Calculated properties

ErMoB$_{4}$ (100) surface (space group Pbam), outermost layer B (out of ErMoB), subsurface B, ErMo (out of ErMoB) and B by r2SCAN (remark: 4f levels left out) -> average surface stress (f$_{xx}$ + f$_{yy}$)/2 (positive in tension) 0.9 N/m